Simulation summary

LDA gives a neutral O interstitial in Sr2MoAlO6 (Fm-3m) (40-atom cell) an electronic density of states near the Fermi level (within about 0.4 eV) of 0.304 states/eV per atom, a spin polarization near the Fermi level of 14.59 %, a M_tot per cell of 0.994 μ_B and a max. atomic spin moment ms of 0.279 μ_B.